{"compound": "C interstitial at the asymmetric Σ27 (1 4̄ 1)/(1̄1 4̄ 5) grain boundary in bcc W (θ = 35.4°)", "system": "site ranked 55 of 77 from the most stable by a learned potential, 0.78 solute atoms per nm²", "method": "r2SCAN", "remark": "may depend on the cell's size", "min. C-W interatomic distance, d_min [angstrom]": 2.03, "q_Bader(C solute) [e]": -1.63, "Voronoi volume of the C solute [Å^3]": 10.4}